DFT results

According to LAK on r2SCAN geometries, the nearest metal to an H on metal at an O vacancy holding two H (charge 0) in gallium zinc oxide (amorphous, 1 Ga per 1 Zn) (remark: such values missed their lab check; a learned potential made the glass; some sites include a lasting rearrangement of the glass) has a largest absolute ⁷¹Ga NQCC (C_Q) across 9 sites where that atom is Ga of 32.2 MHz, a SD (1σ) of absolute ⁷¹Ga C_Q values (9 Ga sites) of 7.2 MHz, a mean absolute value of the quadrupole coupling C_Q of ⁷¹Ga at the 6 sites bonded to 3 O atoms and 1 H atoms of 20.2 MHz and a mean absolute value of the quadrupole coupling C_Q of ⁷¹Ga at the 3 sites bonded to 4 O atoms and 1 H atoms of 19.3 MHz.
According to rev-vdW-DF2, the band of the Si-Cl stretch of Cl bonded to Si (one mode per cell) at the reacting site before the step Cl* + H* → HCl(g) (at the two atoms of one dimer (Si-Cl and Si-H)) on otherwise clean Si(001)-2×1 (2.4 nm² cell) has a harmonic normal-mode frequency of 496 1/cm.
At the r²SCAN level, Ru diffusion along the Σ5 twist grain boundary on the (001) plane of fcc Rh (remark: this method missed its lab check; may depend on the cell's width) shows a Ru interstitial/interstitialcy migration energy, [310] direction of 0.57 eV and a Ru interstitial/interstitialcy migration energy, [-130] direction of 0.57 eV.
According to r²SCAN, the Si_Ga-Li_Ga complex in wurtzite gallium nitride (charge 0, Cs symmetry, local vibrational mode: the 9th highest of 11, in a phonon gap) (remark: its lab check passed, but had no case like this) has a ²⁸Si→³⁰Si isotope shift of the harmonic frequency for the defect's Si atom of -5.9 1/cm.
At the DD-PBE0 on r2SCAN geometries level, an extra Ag atom in hydrogenated amorphous silicon carbonitride (SiCN:H) with 39% H (charge +2, Fermi level at mid-gap, mean over cells' lowest sites) (remark: not checked against measurements; the glass is a bond-switching model; charge or spin leaves the guest in some cells; this method may prefer other sites) shows a solution energy relative to a free silver atom of 2.07 eV.
At the r²SCAN level, an In atom (bonded to 6 O; 3.62 Å from the defect) at interstitial H (charge -1; as a hydroxyl; nearest metals In at 2.3 Å, In at 2.5 Å, Zn at 2.5 Å, Zn at 2.6 Å and Zn at 2.7 Å) in amorphous indium gallium zinc oxide with an atomic ratio of In:Ga:Zn = 2:1:3 (remark: not checked against measurements; a learned potential made the glass; metals trap two of the electrons, and in HSE06 such forms are almost never as stable as charge +1; without the cell's charged background, about 0.2 eV higher per unit of positive charge; with the core hole its sign may differ) shows an initial-state indium 1s core-electron binding energy minus its mean value in the film without defects of -0.17 eV and a defect-induced initial-state shift in the In 1s binding energy of the same atom of 0.20 eV.
According to ωB97M-V//ωB97X-D3(BJ), the gas-phase dissociative ionization e⁻ + SbMe2(OSiMe3) → SbMe(OSiMe3)⁺ + CH3 + 2 e⁻ (remark: not checked against measurements) has a minimum energy thermochemically required for the reaction at 0 K of 9.60 eV.
According to HISS, a vanadium atom occupying a Mg lattice site in periclase (magnesium oxide) (N↑ − N↓ equivalent to 0 μB at q = +3 and 1 μB at q = +2) (remark: the carrier changes its orbital on the way; such barriers missed their lab check, and real ones can be far lower) has a classical hole trapping barrier from configuration-coordinate potential energy curves, defect charge +2 before capture of 0.12 eV and a hole capture barrier from Marcus theory (initial charge state +2) of 0.12 eV.
According to r2SCAN ΔSCF on r2SCAN+rVV10 geometries, a Cl atom (in Cl4W; bonded to W) of reacted WCl6 (split into Cl4W (on Ru) and 2 × Cl (on Ru)) on bare Ru(0001) (coverage 0.99 per nm²) (remark: not checked against measurements; other products may be lower) has a Cl 2p3/2 binding energy shift relative to Cl bonded to W in gas-phase WCl₆ (work function of the adsorbate-free surface added) of -2.55 eV, a Cl 2p3/2 BE shift, initial-state part (adsorbate-free surface WF added, reference: Cl bonded to W in gas-phase WCl₆) of -0.65 eV and an electronic relaxation part of the work-function-corrected chlorine 2p3/2 XPS shift vs. Cl attached to W in WCl₆ vapour (Φ of the adsorbate-free surface added) of -1.90 eV.
At the PBEsol on rescaled r2SCAN geometries level, a free-standing 1.1 nm thick (100) film of copper dialuminide (CuAl₂) in I4/mcm, no. 140 (11 atomic layers, Al termination on both faces, as-cut d12 = 1.09 Å to the subsurface Al layer, ordered O overlayer on the top face, coverage 3.5 atoms nm⁻², T = 300 K, I ∥ [001]) (remark: not checked against measurements; partly reconstructed from the ideal cut) shows a ballistic electrical conductance per unit transverse length of 7.33 G₀/nm, a G_ballistic/A of 0.515 ×10¹⁵ S/m², a ballistic conductance per unit area normalised by its bulk value of 0.451, a relative conductivity σ/σ_bulk (constant-τ approximation, same τ for both) of 0.275 and a ballistic conductance ratio G/G_clean (same crystallographic direction) of 0.509.
According to HSE06-D3(BJ)//r2SCAN+rVV10 with a ωB97M-V cluster correction, the reaction O-Si(NMe2)3* + NH3 → O-Si(NH2)(NMe2)2* + HNMe2 (co-reactant's ligand exchange; following O-H* + Si(NMe2)4 → O-Si(NMe2)3* + HNMe2; the grafted Si is bonded to one O of the surface) on SiO₂(101) (α-cristobalite, 4.9 single silanols/nm²) (1.63 nm² supercell) (remark: r2SCAN+rVV10 missed its lab check on barriers; a higher saddle may lie on the way) has an activation energy from the adsorbed state of 1.49 eV, an ETS relative to the separated reactants of 0.89 eV and a reverse activation energy relative to the adsorbed products of 1.43 eV.
According to HSE06 ΔSCF on r2SCAN+rVV10 geometries, a C atom (bonded to 3 H and Si; one of 3 alike) of intact adsorbed SiMe3(NMe2) on bare Si0.5Ge0.5(100), with buckled dimers (p(2×2)) (coverage 0.82 per nm²) (remark: its lab check passed, but had no case like this; one random arrangement of the alloy) has an EB(C 1s) (adsorbate-free surface E_vac = 0, calibrated to one experimental line) of 289.61 eV.
At the r²SCAN level, a Ga atom (bonded to 4 O; 2.43 Å from the defect) at interstitial H (charge +1; as a hydroxyl; nearest metals Ga at 2.4 Å, Ga at 2.5 Å, Ga at 2.5 Å, Ga at 2.6 Å and In at 3.2 Å) in amorphous In-Ga oxide (In:Ga = 1:1) (remark: such values missed their lab check; a learned potential made the glass) shows a gallium-71 quadrupolar coupling C_Q of 27.3 MHz and a quadrupole asymmetry parameter η of 0.32.
At the r2SCAN ΔSCF level, an In atom (neighbours O at 2.14, 2.17, 2.19, 2.23, 2.30 and 2.34 Å; nearest metal In at 3.10 Å; 2.68 Å from the defect) at interstitial H (charge +1; as a hydroxyl; nearest metals In at 2.4 Å, In at 2.4 Å, In at 2.7 Å, Ga at 2.7 Å and Ga at 2.9 Å) in indium gallium oxide (amorphous, 2 In per 1 Ga) (remark: not checked against measurements; a learned potential made the glass; without the cell's charged background, about 0.2 eV higher per unit of positive charge) shows an In 3d chemical shift in binding energy, referenced to the average of all In sites in the defect-free film of 0.26 eV.
At the ωB97X-D3(BJ) level, the product complex of the gas-phase protolysis TaCp(CO)4 + PH3 → Ta(PH2)(CO)4 + CpH (spin multiplicity 1) shows a tantalum–carbon distance for the bond that the reaction cleaves of 2.31 Å, a bond order (Mayer) of the Ta–C bond broken on going from reactants to products of 2.17, a hydrogen–phosphorus distance for the bond that the reaction cleaves of 4.66 Å, a bond order (Mayer) of the H–P bond broken on going from reactants to products of 0.00, a r(Ta–P) for the bond made in the reaction of 2.61 Å and a MBO of the Ta–P bond that forms in the reaction of 0.91.
According to rev-vdW-DF2, the elementary step CH₂CHCH₂O* + * → CH₂CHCH₂* + O* on Ni(111) (remark: this method missed its lab check) has an Ea from the adsorbed reactant of 0.48 eV.